Q: What does HSE06 hybrid DFT give for the (10-10) surface of Ra2SrPo3 (space group #164) (d_slab = 17.4 Å)?
A: The valence band maximum below the vacuum level is 4.59 eV.

Task: estimate the TASK result for the (010) surface of InAlPAs (space group #25) (d_slab = 10.2 Å).
Answer: valence band maximum below the vacuum level 5.38 eV

Q: What does HSE06 hybrid DFT give for a freestanding sheet of MgSnO2 (space group #25) (2 monolayers) (remark: doubtful)?
A: The valence band maximum below the vacuum level is 4.08 eV.

Task: estimate the HSE06 hybrid DFT result for a Sb-on-S substitution (SbS) (next to 2 Te and 1 Zr) in a sheet of ZrTeS4 (sublattice concentration 1/48) (remark: doubtful: the cells may differ in a second way, such as a distortion that only some of them made, so their differences needn't come from the stated change).
Answer: valence band maximum below the vacuum level 6.48 eV